Calculated properties

[scalar-relativistic r2SCAN] isolated neutral Na–Mg atom pair, energetically lowest electronic state obtained: energy of the HOMO with the atoms 1.4 Å apart = -2.86 eV, energy of the HOMO with the atoms 1.5 Å apart = -2.81 eV, energy of the HOMO with the atoms 1.6 Å apart = -2.75 eV, energy of the HOMO with the atoms 1.8 Å apart = -2.92 eV, energy of the HOMO with the atoms 2 Å apart = -2.90 eV, energy of the HOMO with the atoms 2.2 Å apart = -2.89 eV
[scalar-relativistic r2SCAN] isolated neutral Sn–Os atom pair, energetically lowest electronic state obtained: energy of the HOMO with the atoms 1.5 Å apart = -4.58 eV, energy of the HOMO with the atoms 1.6 Å apart = -4.79 eV, energy of the HOMO with the atoms 1.8 Å apart = -4.70 eV, energy of the HOMO with the atoms 2 Å apart = -4.75 eV, energy of the HOMO with the atoms 2.2 Å apart = -4.56 eV
[scalar-relativistic r2SCAN] isolated neutral B–Co atom pair, energetically lowest electronic state obtained: energy of the HOMO with the atoms 0.35 Å apart = -3.77 eV, energy of the HOMO with the atoms 0.4 Å apart = -3.47 eV, energy of the HOMO with the atoms 0.45 Å apart = -3.45 eV, energy of the HOMO with the atoms 0.5 Å apart = -3.43 eV, energy of the HOMO with the atoms 0.6 Å apart = -3.38 eV, energy of the HOMO with the atoms 0.7 Å apart = -3.89 eV
[scalar-relativistic r2SCAN] isolated neutral H–Re atom pair, energetically lowest electronic state obtained: energy of the HOMO with the atoms 1.3 Å apart = -4.55 eV, energy of the HOMO with the atoms 1.4 Å apart = -4.52 eV
[scalar-relativistic r2SCAN] isolated neutral V–Ba atom pair, energetically lowest electronic state obtained: energy of the HOMO with the atoms 0.7 Å apart = -3.78 eV, energy of the HOMO with the atoms 0.8 Å apart = -3.38 eV, energy of the HOMO with the atoms 0.9 Å apart = -3.55 eV, energy of the HOMO with the atoms 1 Å apart = -4.15 eV, energy of the HOMO with the atoms 1.1 Å apart = -4.14 eV, energy of the HOMO with the atoms 1.2 Å apart = -3.52 eV
[scalar-relativistic r2SCAN] isolated neutral Be–Hf atom pair, energetically lowest electronic state obtained: energy of the HOMO with the atoms 1.6 Å apart = -4.07 eV, energy of the HOMO with the atoms 1.8 Å apart = -4.08 eV, energy of the HOMO with the atoms 2 Å apart = -4.19 eV, energy of the HOMO with the atoms 2.2 Å apart = -4.32 eV
[scalar-relativistic r2SCAN] an isolated pair of neutral O atoms, lowest electronic state found (remark: the basis may hold a barely bound electron too tightly): energy of the HOMO with the atoms 0.7 Å apart = -0.86 eV
[scalar-relativistic r2SCAN] an isolated pair of neutral Ga and Se atoms, lowest electronic state found: energy of the HOMO with the atoms 2 Å apart = -6.47 eV
[scalar-relativistic r2SCAN] an isolated pair of neutral Na and Xe atoms, lowest electronic state found: energy of the HOMO with the atoms 0.2 Å apart = -2.93 eV, energy of the HOMO with the atoms 0.25 Å apart = -3.72 eV, energy of the HOMO with the atoms 0.3 Å apart = -4.11 eV, energy of the HOMO with the atoms 0.4 Å apart = -1.81 eV, energy of the HOMO with the atoms 0.45 Å apart = -1.98 eV, energy of the HOMO with the atoms 0.5 Å apart = -2.84 eV
[scalar-relativistic r2SCAN] isolated neutral Li–Hg atom pair, energetically lowest electronic state obtained: energy of the HOMO with the atoms 0.9 Å apart = -3.66 eV, energy of the HOMO with the atoms 1 Å apart = -3.38 eV, energy of the HOMO with the atoms 1.1 Å apart = -3.18 eV, energy of the HOMO with the atoms 1.2 Å apart = -3.03 eV, energy of the HOMO with the atoms 1.3 Å apart = -2.92 eV, energy of the HOMO with the atoms 1.4 Å apart = -2.82 eV
[scalar-relativistic r2SCAN] isolated neutral Sc–I atom pair, energetically lowest electronic state obtained: energy of the HOMO with the atoms 1.2 Å apart = -3.27 eV, energy of the HOMO with the atoms 1.3 Å apart = -3.37 eV, energy of the HOMO with the atoms 1.4 Å apart = -3.68 eV, energy of the HOMO with the atoms 1.5 Å apart = -3.32 eV, energy of the HOMO with the atoms 1.6 Å apart = -2.87 eV, energy of the HOMO with the atoms 1.8 Å apart = -3.58 eV
[scalar-relativistic r2SCAN] an isolated pair of neutral Be and Si atoms, lowest electronic state found: energy of the HOMO with the atoms 0.25 Å apart = -8.62 eV, energy of the HOMO with the atoms 0.3 Å apart = -6.35 eV, energy of the HOMO with the atoms 0.35 Å apart = -6.16 eV, energy of the HOMO with the atoms 0.4 Å apart = -6.24 eV, energy of the HOMO with the atoms 0.45 Å apart = -6.39 eV, energy of the HOMO with the atoms 0.5 Å apart = -6.55 eV
[scalar-relativistic r2SCAN] isolated neutral Ti–Rh atom pair, energetically lowest electronic state obtained: energy of the HOMO with the atoms 0.6 Å apart = -3.10 eV, energy of the HOMO with the atoms 0.7 Å apart = -2.81 eV, energy of the HOMO with the atoms 0.8 Å apart = -2.83 eV, energy of the HOMO with the atoms 0.9 Å apart = -2.99 eV, energy of the HOMO with the atoms 1 Å apart = -3.13 eV, energy of the HOMO with the atoms 1.1 Å apart = -3.19 eV
[scalar-relativistic r2SCAN] isolated neutral Ca–Y atom pair, energetically lowest electronic state obtained: energy of the HOMO with the atoms 0.25 Å apart = -3.62 eV, energy of the HOMO with the atoms 0.3 Å apart = -3.99 eV, energy of the HOMO with the atoms 0.35 Å apart = -4.47 eV, energy of the HOMO with the atoms 0.4 Å apart = -2.73 eV, energy of the HOMO with the atoms 0.45 Å apart = -2.73 eV, energy of the HOMO with the atoms 0.5 Å apart = -2.89 eV
[scalar-relativistic r2SCAN] isolated neutral Sc–Ti atom pair, energetically lowest electronic state obtained: energy of the HOMO with the atoms 1.8 Å apart = -3.04 eV, energy of the HOMO with the atoms 2 Å apart = -3.04 eV
[scalar-relativistic r2SCAN] isolated neutral Ni–Y atom pair, energetically lowest electronic state obtained: energy of the HOMO with the atoms 1.2 Å apart = -3.00 eV, energy of the HOMO with the atoms 1.3 Å apart = -2.99 eV, energy of the HOMO with the atoms 1.4 Å apart = -2.92 eV, energy of the HOMO with the atoms 1.5 Å apart = -3.22 eV, energy of the HOMO with the atoms 1.6 Å apart = -3.25 eV, energy of the HOMO with the atoms 1.8 Å apart = -3.31 eV